| crystal | symmetry | system | method | remark | result |
|---|---|---|---|---|---|
| NiAu7 | Fm-3m | neutral Au interstitial, 32-atom cell | PBEsol | doubtful: the average over energy may be far from the value at the Fermi level itself, and can even change the other way | density of states within about 0.4 eV of the Fermi level 0.459 states/eV per atom |
| rhombohedral Au4Ca2MgSr(10-10) slab | R-3m | 5.7-Å-thick slab | r2SCAN+D3(BJ)-ATM | doubtful: it includes the strain energy of another functional's geometry | surface energy 0.84 J/m2 |
| tetragonal Al3GaIn4Zr8 | I4/mmm | - | PET-MAD-S 1.6 (machine-learned potential) | - | bulk modulus 93 GPa |
| monoclinic I2SSb2Se | Pm | nanosheet, thickness 1 layer | TASK | - | hole mass (harmonic mean over directions) 0.931 m_e |
| tetragonal V2W | I4/mmm | neutral Vac_W defect, 27-atom simulation cell | LDA | - | density of states within about 0.4 eV of the Fermi level 1.263 states/eV per atom |
| trigonal NiPt7Sn8 | P-3m1 | - | PET-OMat-S (machine-learned potential) | - | shear modulus (Hill average) 39.31 GPa; Young's modulus (Hill average) 106.2 GPa; highest zone-centre vibration of the computed cell 203.4 cm⁻¹; energy of mixing from PtSn and NiSn in the P63/mmc structure 0.407 meV/atom; Poisson's ratio (Hill average) 0.351; longitudinal speed of sound in a polycrystal 3.768 km/s |
| orthorhombic BaIrO4Sr | Cmcm | - | PBEsol | - | volume 14.4 Å³/atom |
| orthorhombic CoCu4Pt2 | Immm | - | WC | - | density of states within about 0.2 eV of the Fermi level 0.882 states/eV per atom; spin polarisation near the Fermi level -62.03 %; largest spin moment on one atom 1.767 μB |
| tetragonal CuRh3Sc4(110) slab | P4/mmm | 9.0-Å-thick slab | HSE06 | - | work function 3.86 eV |
| tetragonal Al3Ga4P7 | I-4m2 | Si_P defect (site 3 of 4), doped with 14.3% silicon | HISS | - | calculated gap between filled and empty levels 0.000 eV |
| D03 Fe3Ga | - | vanadium on the Ga site, substituted fraction x = 1/8 | PBEsol+DMFT | - | largest lasting moment of a d shell in the paramagnet 2.453 μB; largest instantaneous moment of a d shell 2.697 μB |
| cubic AlIrPdZr(110) slab | F-43m | 9.0-Å-thick slab | HSE06 | - | work function 4.10 eV |
| trigonal GeSi4Sn | P-3m1 | Ga_Sn defect, substituted fraction x = 1/6 | HSE06 | - | density of states within about 0.4 eV of the Fermi level 0.061 states/eV per atom |
| BaAuAl2Ge | I4mm | (100) surface, 8.9 Å film | SOGGA | doubtful | density of states within about 0.2 eV of the Fermi level 0.541 states/eV per atom |
| trigonal O6SbSnY | P-31m | - | PBEsol | - | electron effective mass 0.45 m_e |
| tetragonal Ga5LaRh | P4/mmm | neutral B_i defect, 28-atom cell, μ_i = μ_i(pure element) | PBEsol | - | formation energy 0.84 eV |